Calculations on ordered Hf0.5Ti0.5O2 (space group P-4m2, no. 115) with SevenNet-0 (machine-learned potential) yield a V/N of 10.7 Å3/atom. Calculations on In5AlN6 (space group Cm, no. 8) (+2.25% uniaxial strain along [100]) with GFN1-xTB (tight binding) yield a V/N of 16.6 Å3/atom.